Computed values

formula & system & method & remark & log₁₀ of the uptake rate on bare Si relative to that on Si3N4 (T = 400 °C) & log₁₀ of the uptake rate on bare Si relative to that on Si3N4 (T = 500 °C) & log₁₀ of the uptake rate on bare Si relative to that on Si3N4 (T = 600 °C) \\
\hline
bare Si(100), with buckled dimers (p(2×2)) versus amorphous Si3N4 with 4.3 NH2 and 4.3 NH per nm² & initial uptake of SiHCl3 with no inhibitor, under 10 Pa of precursor & transition-state theory on optB88-vdW//r2SCAN+rVV10 (no better than guessing on published processes) & r2SCAN+rVV10 missed its lab check on sticking probabilities; first steps on ideal surfaces, not a film's selectivity; one patch of a glass that a learned potential made; the slab has a lower form; this approach missed its lab check on selectivity & -0.2 & -0.1 & -0.2 \\